DFT results

When BaRh3Ge6 (Cmcm) is calculated with r2SCAN meta-GGA, the intraband plasma frequency is 3.18 eV, the root-mean-square Fermi velocity is 4.56 ×10⁵ m/s, the electrical resistivity times electron MFP is 24.8 ×10⁻¹⁶ Ω m², the plasma frequency along the direction where it is lowest is 1.52 eV, the Drude plasma energy (maximum over directions) is 4.58 eV and the resistivity–mean free path product along the best axis is 12.9 ×10⁻¹⁶ Ω m².

When Au3In2Ga2 (C2/m) is calculated with r2SCAN meta-GGA, the intraband plasma frequency is 5.99 eV, the root-mean-square Fermi velocity is 9.34 ×10⁵ m/s, the electrical resistivity times electron MFP is 13.6 ×10⁻¹⁶ Ω m², the plasma frequency along the direction where it is lowest is 5.04 eV, the Drude plasma energy (maximum over directions) is 6.87 eV and the resistivity–mean free path product along the best axis is 10.6 ×10⁻¹⁶ Ω m².

When Sc2Rh5InB2 (P4/mbm) is calculated with r2SCAN meta-GGA, the intraband plasma frequency is 2.60 eV, the root-mean-square Fermi velocity is 3.83 ×10⁵ m/s, the electrical resistivity times electron MFP is 29.6 ×10⁻¹⁶ Ω m², the plasma frequency along the direction where it is lowest is 2.05 eV, the Drude plasma energy (maximum over directions) is 3.45 eV and the resistivity–mean free path product along the best axis is 17.7 ×10⁻¹⁶ Ω m².

We ran r2SCAN meta-GGA on ErPt2Si (Pnma) and found that its intraband plasma frequency is 2.91 eV, its root-mean-square Fermi velocity is 3.97 ×10⁵ m/s, its electrical resistivity times electron MFP is 24.3 ×10⁻¹⁶ Ω m², its plasma frequency along the direction where it is lowest is 2.34 eV, its Drude plasma energy (maximum over directions) is 3.17 eV and its resistivity–mean free path product along the best axis is 20.0 ×10⁻¹⁶ Ω m².